First-principles data

- Cu2ZrS3 (C2/m), (001) surface, 12.8-Å-thick slab: r²SCAN+D3(BJ)-ATM ionization energy 4.7 eV